DFT results

Compound; Symmetry; Method; Result
potassium chromium bromide K3CrBr6; P21/c; r²SCAN+U+rVV10; spontaneous magnetization 0.11 T
VPd14Pt intermetallic; P4/mmm; r2SCAN; "spontaneous magnetization 0.093 T; spin polarization ratio at the Fermi level -52 %"